Simulation summary

Calculations on Ag2MgSiS4 (Pc) with a search for surface states (r2SCAN+rVV10) (remark: may differ on a face or cut of like energy) yield a calculated energy range of the band gap covered by surface states of 0.21 eV, a calculated energy by which filled surface states extend into the bandgap of 0.21 eV and a calculated energy depth to which empty surface states extend into the bandgap of 0.00 eV. With r2SCAN+rVV10, we obtain for BiGaSe3 (Ama2) a calculated E_gap of 1.53 eV.